Calculated properties

compound & symmetry & case & theory & calculated E$_{gap}$ [eV] \\
\hline
LiVIrAl & F-43m & - & PBEsol & 0.00 \\
ordered Ir$_{2}$Te$_{1.25}$S$_{1.75}$ & P1, no. 1 & ε$_{biax}$ = -1.2% in the (001) plane & PBE0-1/3 & 1.68 \\
K$_{2}$PtBr$_{6}$ & P4/mnc, no. 128 & ε$_{biax}$ = +2.25% in the (001) plane & PBEsol & 1.22 \\
tetragonal NaRuFeP₂ & I4̄m2, No. 119 & - & r²SCAN & 0.00 \\
In4NAs3 & Pmm2 & - & HSE06 & 0.00 \\
elpasolite Cs$_{2}$KGaF$_{6}$ & - & ε = +3% along [001], all other strain components zero & HSE06 & 8.29 \\
TiNbN2 & P4/mmm & +1.6% biaxial strain in the (001) plane, other dimensions held & HSE06 & 0.00 \\
Pt3Ag2Cu2 & C2/m & on the lattice of Co3Ag2Cu2 & LDA & 0.00 \\